Computed values

1. amorphous phase of In-Ga-Zn-O with 3:1:2 cation stoichiometry, O atom (bonded to 3 In and 1 Zn at 1.89 to 2.49 Å), defect-free, quenched sample 3: r²SCAN with semicore states (remark: such values missed their lab check; a learned potential made the glass; the sign means little, as η is near 1) C_Q (e²qQ/h) of ¹⁷O -1.51 MHz
2. 3C-SiC (space group F-43m, cubic), zirconium on the carbon site: hybrid DFT (HSE06) lowest thermodynamically stable charge state 0.00 e
3. amorphous SiO2 with 4.1 OH groups/nm², O atom (in a molecule with no bond to the surface; bonded to H and P; donating an H bond to O) of intact adsorbed BuPO3H2, coverage 0.69 per nm²: PBEsol ΔSCF on r²SCAN+rVV10 geometries (remark: its lab check passed, but had no case like this; one small patch, and a learned potential made the glass; the surface is metastable, as it has a lower form) O 1s XPS peak position on a binding-energy scale zeroed at the adsorbate-free surface's vacuum level and calibrated with one measured line 538.74 eV, O 1s CLS relative to the substrate component 0.58 eV
4. polar orthorhombic (space group No. 29) Hf0.5Zr0.5O2 co-substituted with Gd (6.25% of cation sites) and Ce (3.12% of cation sites) plus compensating O-site vacancies (1.56% of O sites), stress-free, one quasi-random Zr15Hf14Gd2CeO63 cell, single domain, axis 1 the long one and 3 along the polarization as counted from fluorite: DFT (r2SCAN) (remark: not checked against measurements) e33 piezoelectric coefficient -1.27 C/m², e31 piezoelectric coefficient -1.49 C/m², e32 piezoelectric coefficient -1.58 C/m², e15 piezoelectric coefficient -0.19 C/m², e24 piezoelectric coefficient 0.65 C/m²
5. amorphous HfO2 with 6.7 OH/nm², reaction HexSH → C6H13S* + H* (by S-H scission; HexSH = hexanethiol), 1.19 nm² cell: ωB97M-V//r²SCAN+rVV10 (remark: r2SCAN+rVV10 missed its lab check on barriers; one patch of a glass that a learned potential made; other bonds change too) activation barrier from the adsorbed state 0.59 eV, energy of the transition state with respect to the separated reactants -0.74 eV
6. N2O on the Si(100)-(2×1):H surface, one H on every dimer atom, coverage 0.85 per nm², intact: r²SCAN+rVV10 (remark: at best metastable, as a reacted form is lower in r2SCAN+rVV10) sum of the net atomic Bader charges over the adsorbate -0.03 e, ΔE_vac on adsorption 0.04 eV
7. gaseous MoHCl⁻, sextet, anion of: chlorohydridomolybdenum: ωB97X-D3(BJ) harmonic vibrational frequency of mode 1 of 4 (ascending order) 236 cm^-1, harmonic vibrational frequency of mode 2 of 4 (ascending order) 240 cm^-1, harmonic vibrational frequency of mode 3 of 4 (ascending order) 274 cm^-1, harmonic vibrational frequency of mode 4 of 4 (ascending order) 1474 cm^-1
8. trisilylamine adsorbed on TiN(111), with a full layer of O in the places of the next N, and H on one O in three, coverage 1.08 per nm², intact: r²SCAN+rVV10 (remark: an idealized termination) sum of the net atomic Bader charges over the adsorbate 0.06 e, Φ(with adsorbate) − Φ(without adsorbate) -0.01 eV
9. ZnInGaO4 (space group R3m, rhombohedral), germanium on the indium site: DD-RSH-CAM (remark: this method missed its lab check) highest stable defect charge state 1 e, lowest thermodynamically stable charge state 0.00 e
10. Mo(110)-(2×1)-O (θ = 1/2, 3-fold hollow sites), C atom (bonded to 2 C and S) of intact adsorbed PhSH, coverage 0.89 per nm²: r²SCAN+rVV10 shortest C–C bond length 1.39 Å, maximum bond distance r_max(C–C) 1.40 Å, C-S bond distance 1.78 Å, height above the topmost non-hydrogen atom of the adsorbate-free surface 2.1 Å
11. wurtzite AlN with Sc on 41.7% of the cation sites, (0001) film at -3% biaxial strain, one quasi-random Al28Sc20N48 cell, lowest unconstrained path found for polarization reversal in 48 formula units: r²SCAN+rVV10 cell volume per cation at the saddle point 23.73 Å³, transition-state c/a ratio 1.659, calculated VBM–CBM gap (at the transition state) 3.58 eV
12. ScNi2Si2 (space group I4/mmm, tetragonal), r2SCAN structure: DFT (r2SCAN) Sharvin conductance per unit area through the (001) plane 0.981 ×10¹⁵ S/m², Sharvin conductance per unit area through the (100) plane 0.730 ×10¹⁵ S/m², Sharvin conductance per unit area through the (110) plane 0.689 ×10¹⁵ S/m², Sharvin conductance per unit area through the (101) plane 0.778 ×10¹⁵ S/m², Sharvin conductance per unit area through the (111) plane 0.719 ×10¹⁵ S/m²
13. gaseous acetonitrile (MeCN), N atom (bonded to C), isolated molecule: r²SCAN+rVV10 N-C bond distance 1.15 Å
14. gaseous ClF, name: chlorine monofluoride: ωB97M-V without VV10//ωB97X-D3(BJ) electric dipole moment 0.88 D
15. a free-standing (001) film of 4 cation layers cut from monoclinic (P21/c) ZrO2, in-plane lattice relaxed, with areas as cut, bare: r²SCAN+rVV10 (remark: not checked against measurements; the film left that phase as it relaxed, and what it became depends on the search) ⟨q_Bader⟩ of cations in cation layer 1 (surface layer = 1, average of both faces) 2.62 e, ⟨q_Bader⟩ of cations in cation layer 2 (surface layer = 1, average of both faces) 2.65 e
16. the reaction Rh(acac)(cod)* → Rh(cod)* + acac* on Rh(111) precovered with 5.1 H per nm², 1.57 nm² cell, acac: acetylacetonate, cod: 1,5-cyclooctadiene: rev-vdW-DF2 (remark: DFT didn't follow the whole path; an earlier saddle may be higher) breaking Rh-O bond distance at the TS 2.75 Å, absolute value of the transition-state imaginary frequency, frozen slab 36 cm^-1, q_Bader(ads) at the TS -0.41 e, ZPE correction to the forward barrier -0.05 eV
17. gas-phase reaction Ga(NEt2)3 → GaH(NEt2)2 + EtN=CHMe: ωB97M-V//PBE0-D3(BJ) (remark: not checked against measurements) enthalpy of reaction at 298 K 92.3 kJ mol⁻¹, free energy change ΔG for the reaction at 298 K, 1 bar 34 kJ mol⁻¹, free energy change ΔG for the reaction at 500 K, 1 bar -8 kJ mol⁻¹, free energy change ΔG for the reaction at 700 K, 1 bar -51 kJ mol⁻¹
18. polar orthorhombic (Pca21) ZrO2 with Gd on 6.25% of the cation sites and compensating vacancies on 1.56% of the O sites, (001) film at +3% biaxial strain, one quasi-random Zr30Gd2O63 cell, single domain, axis 1 the long one and 3 along the polarization as counted from fluorite: DFT (r2SCAN) (remark: not checked against measurements) e33 piezoelectric coefficient -2.15 C/m², e31 piezoelectric coefficient -3.99 C/m², e32 piezoelectric coefficient -2.49 C/m², e15 piezoelectric coefficient -0.63 C/m², e24 piezoelectric coefficient 0.50 C/m²
19. single Ir atom on free-standing monolayer 1H-MoSe2 with a V_MoSe6 vacancy complex (one Mo and its six Se neighbours missing), where it lands, in a periodic sheet of 74 atoms: HSE06+rVV10 on r²SCAN+rVV10 geometries highest occupied eigenvalue aligned to the electrostatic vacuum potential on the atom's side -5.68 eV, E_LUMO − E_vac (atom side) -4.90 eV
20. short-circuited Pt(110)/Pca2_1-Hf0.5Zr0.5O2(001)/Pt(110) heterostructure, 8 cation planes thick, ordered alloy, fcc Pt strained to fit the film, abrupt single-domain model, polarization counted from cubic fluorite, polarized from bottom to top, with one O moved from the film's outermost layer into the electrode at the top interface, one per 79 Å², neutral cell, planes counted from the interface that the polarization points away from: r²SCAN+rVV10 (remark: not checked against measurements; the electrode is strained by up to 5.7%; an electrode reconstructed; the defect is spread over several sites) PDOS of cation plane 7 at the Fermi level 0.0027 per eV per cation, PDOS of cation plane 8 at the Fermi level 0.040 per eV per cation
21. Ru(CH3NC(CH3)NCH2) moiety bound to the (10-15) face of elemental ruthenium: rev-vdW-DF2 Bader net charge Q_ads -0.27 e, work function change upon adsorption at one adsorbate per 1.35 nm² -0.93 eV, harmonic ν_max of the adsorbate 3058 cm^-1
22. TiAs2 (space group Pnnm), r2SCAN structure, axes c < a < b: r²SCAN + spin-orbit coupling (ρ₀λ)_a, constant mean free path 117 ×10⁻¹⁶ Ω m², product of bulk resistivity and electron mean free path for current along b, with constant mean free path 43.4 ×10⁻¹⁶ Ω m², resistivity–mean free path product for transport along c, constant-λ approximation 59.1 ×10⁻¹⁶ Ω m², ρλ product (constant mean free path, from the direction-averaged conductivity) 61.8 ×10⁻¹⁶ Ω m²
23. diamond-cubic Ge (space group Fd-3m), Cu on Ge's site, in its lowest form at each charge: hybrid DFT (HSE06) (remark: the spin is unsure) min eig(Pij), elastic dipole tensor, q = -1, EF − E_VBM = 0 (positive for expansion) -9.0 eV, middle eigenvalue of the elastic dipole tensor, charge state -1, EF at the valence band maximum (positive for lattice expansion) 2.0 eV, maximum principal elastic dipole, charge -1, EF − E_VBM = 0 (positive for expansion) 2.0 eV
24. gaseous Zr(OMe)2, name: dimethoxozirconium: binary-encounter-Bethe (BEB) theory on Hartree-Fock orbitals with an ωB97M-V threshold (remark: not checked against measurements; Hartree-Fock's electronic state may differ from DFT's; a ground state's spin is unsure; spin-contaminated) k_ion (Maxwellian electrons, kBT = 2 eV) 2.5e-15 m³/s, k_ion (Maxwellian electrons, kBT = 3 eV) 9.7e-15 m³/s, k_ion (Maxwellian electrons, kBT = 5 eV) 3.5e-14 m³/s, k_ion (Maxwellian electrons, kBT = 10 eV) 1.2e-13 m³/s
25. dissociation of CH3N* into CH2N* and H* on Si-terminated hexagonal MoSi2(10-11): r²SCAN+rVV10//rev-vdW-DF2 (remark: not checked against measurements) ΔE of reaction with adsorbates at infinite separation 0.13 eV
26. process WF2Cl4(g) + e⁻ → WF2Cl3(g) + Cl⁺(g) + 2e⁻: ωB97M-V//ωB97X-D3(BJ) (remark: not checked against measurements) reaction threshold energy from thermochemistry at 0 K 15.17 eV
27. Cu2O(100) slab with 5.6 bridge-bonded OH per nm² (native Cu oxide model), reaction C6H6N* + H2 → aniline + H* at a full inhibitor layer of aniline (bound by aniline + OH* → C6H6N* + H2O; 4.2 per nm²), 1.43 nm² cell: r²SCAN+rVV10 (remark: this method missed its lab check on layers' densities and losses; a higher saddle may lie on the way; a lower path may exist) energy of the transition state with respect to the separated reactants 1.54 eV, highest barrier measured from an on-path minimum 1.49 eV
28. Al2O3 (space group R-3c), corundum-type structure, in shear on (0001) along [1-100], other stresses relaxed: DFT (r2SCAN) shear-induced dilatation at 19.2% shear strain 3.9 %, shear-induced dilatation at 21% shear strain 4.8 %
29. amorphous silicon oxycarbide with 9% C and no H (modelled as Si42C10O64), one He atom, at one cell's bottleneck, in a ring of 10 Si, 1 C and 9 O atoms, centred 2.34 Å from the nearest atom of the undisturbed glass, closest contact He to O 2.38 Å, at the transition state: r²SCAN+rVV10 (remark: the glass is a bond-switching model) highest harmonic frequency of the guest (host atoms fixed) 400 cm^-1, 2nd highest harmonic frequency of the guest (host atoms fixed) 140 cm^-1
30. β-Si3N4(0001) termination carrying 6.0 NH2 + 6.0 NH per nm², C atom (in C13H17HfO; bonded to 3 C and Hf; one of 2 alike) of the adsorbed product of the step N-H* + Hf(MeCp)2Me(OMe) → N-Hf(MeCp)2(OMe)* + CH4, coverage 0.67 per nm²: PBEsol ΔSCF on r²SCAN+rVV10 geometries (remark: its lab check passed, but had no case like this; the product may have lower forms) C 1s XPS peak position on a binding-energy scale zeroed at the adsorbate-free surface's vacuum level and calibrated with one measured line 289.16 eV
31. perovskite SrTiO3, (111) film clamped to the lattice of CaRuO3, space group P-1, pseudocubic axes a ≤ b ≤ c, single domain at 0 K and fixed strain: DFT (LDA) (remark: the same calculation in r2SCAN+rVV10 missed its lab check; functionals disagree over twofold along one direction; omits the quantum motion that keeps real SrTiO3 non-polar) min. principal dielectric constant (static) 145, intermediate principal static dielectric constant 180, largest principal static dielectric constant 227
32. Ru adatom on RuAl(111) (CsCl-type, Al-terminated), ideal cut, lowest-energy termination: DFT-PBEsol (remark: not checked against measurements; this ideal face wouldn't be stable in equilibrium; uses lower magnetic states in which it wasn't relaxed) ΔEf^eff vs. stoichiometric bulk at 300 °C 0.33 eV